| crystal | space group | system | method | remark | elastic-constant Debye temperature T_D [K] |
|---|---|---|---|---|---|
| N2OTaY | P2_1/c, No. 14 | - | DFT (PBEsol) | - | 489.2 |
| Ni3Ti | Pmmn, No. 59 | - | DFT (r2SCAN) | - | 479.1 |
| F6SbTl | R-3, No. 148 | - | PET-MAD-S 1.6 (machine-learned potential) | - | 177.6 |
| AlNaSe4Ti | I-4, No. 82 | - | DFT (PBEsol) | - | 123.3 |
| Al3CuPt4 | P2/m, No. 10 | - | DFT (r2SCAN) | - | 310.1 |
| CaNSbSr2 | Imma, No. 74 | - | DFT (PBEsol) | - | 345.3 |
| Hg2S2SeZn | C2, No. 5 | - | DFT (PBEsol) | - | 178.4 |
| C2TaV2 | Immm, No. 71 | - | DFT (PBEsol) | - | 574.2 |
| Re5Ga | Cmmm | - | DFT (r2SCAN) | - | 267.4 |
| GaO | Imm2 | - | hybrid DFT (HSE06) | - | 413.2 |
| AlCrPt2 | P4/mmm, No. 123 | - | PET-OMat-S (machine-learned potential) | - | 329.0 |
| CsCl-type PuSe | - | - | BLYP | - | 172.4 |
| KRb5Cu2Br4 | C2/m | on the lattice of KRb5Au2Br4 | DFT (PBEsol) | - | 133.7 |
| ordered Cs0.5K0.5HI2 | I422, No. 97 | - | DFT (PBEsol) | - | 97.89 |
| NaRuS2 | P-3m1 | - | DFT (r2SCAN) | - | 356.0 |
| InAl3N2As2 | Cm | - | MACE-MPA-0 (machine-learned potential) | doubtful: it relaxed to a cell whose proportions differ from the given one's by over 8% | 337.8 |
| CuIr | I4_1/amd, No. 141 | - | DFT (PBEsol) | - | 340.9 |
| ordered Cs1.5Na0.5AuSb | Pm, No. 6 | - | DFT (PBEsol) | - | 87.38 |
| ordered Cs0.5K0.5ZnSb | P-3m1, No. 164 | - | DFT (PBEsol) | - | 207.6 |
| Al2Ga3Zr3 | Pmmm, No. 47 | - | hybrid DFT (HSE06) | - | 437.6 |
| ordered Al0.625Ga0.375P0.5As0.5 | Cm, No. 8 | - | PET-MAD-S 1.6 (machine-learned potential) | - | 402.6 |
| AlLaPd4 | Cmmm, No. 65 | - | DFT (PBEsol) | - | 296.6 |
| AgScSe2 | P3m1 | - | DFT (r2SCAN) | - | 209.2 |
| RuNi3 | Pm-3m | on the lattice of RuPd3 | DFT (r2SCAN) | - | 317.5 |
| ordered Na0.5Li0.5VS2 | P-3m1, No. 164 | - | DFT (PBEsol) | - | 539.0 |
| CoIrMgSn | F-43m, No. 216 | - | DFT (PBEsol) | - | 285.5 |
| AlBGa4P4Sb2 | Cm, No. 8 | - | SevenNet-l3i5 (machine-learned potential) | - | 320.4 |
| NbTe | P6_3/mmc, No. 194 | - | DFT (r2SCAN) | - | 343.2 |
| Cu2Pt6Zn | Fmmm, No. 69 | - | DFT (PBEsol) | - | 288.8 |
| CaRhIn | Pnma | - | DFT (PBEsol) | - | 237.8 |
| Au4Li | Immm, No. 71 | - | DFT (PBEsol) | - | 177.6 |
| NbV5 | Cmmm, No. 65 | - | DFT (r2SCAN) | - | 281.4 |